DFT-r2SCAN run on ordered CdS₀.₇₅Te₀.₂₅ (010) (Cm, No. 8), t_film = 6.4 Å finished: EA = 3.79 eV
DFT-r2SCAN run on Ga₃InP₃Sb (P3m1, No. 156) finished: volume = 23.7 Å3/atom
TASK run on ReVMo₂S₈ (Cm, No. 8), N on the S site (site 6 of 8), substituted fraction x = 1/16 finished: N(E) within ~0.4 eV of EF = 0.268 states/eV per atom
DFT-PBEsol run on Ga₂Zn₂Au₅, slab model of the (001) surface, film thickness ~10 Å, plane indexed on the ordered lattice, Ag replacing the outermost Au atoms finished: mean NN distance = 2.562 Å, z_max − z_min of the atomic positions = 8.646 Å, nearest-neighbor distance between a substituted site and the rest of the film = 2.573 Å
DFT-r2SCAN run on SrMg2In9 (P4/mmm), neutral Sr-on-Mg antisite, 24-atom cell, from the pure elements finished: formation energy = -1.15 eV
PET-OMat-S (machine-learned potential) run on Tl₂TeCl₄IBr (I4, No. 79) finished: volume = 35.0 Å3/atom
DFT-PBEsol run on SrGeF₆ (Fm3̄m, No. 225) finished: heat of formation = -3.08 eV atom⁻¹
DFT-PBEsol run on In3Cu2Co2Sb3 (P3m1) finished: bulk modulus B0 = 92 GPa
HISS run on CrPS₃Te (C2/m, No. 12), two-dimensional crystal, 2L finished: computed band gap Eg = 1.94 eV
HSE12s run on InAu2Sb (R-3m), (11-20) surface, 10.4 Å film finished: work function = 4.54 eV
vdW-DF2 run on HfGe₂BiO₈, slab model of the (100) surface, thickness ≈ 10 Å finished: work function = 7.08 eV
TASK run on Ba₄SiGe₃N₈ (P4̄, No. 81) finished: computed band gap Eg = 3.62 eV